## K3BaSbTe (space group Pmmn, orthorhombic)
r2SCAN+rVV10, Reuss's bound at 300 K results
Reuss-averaged bulk modulus B_R at 300 K (r2SCAN+vdW): 18.7 GPa

## AcTeBr (space group P4/nmm)
r2SCAN+rVV10, Reuss's bound at 300 K results
Reuss-averaged bulk modulus B_R at 300 K (r2SCAN+vdW): 51.3 GPa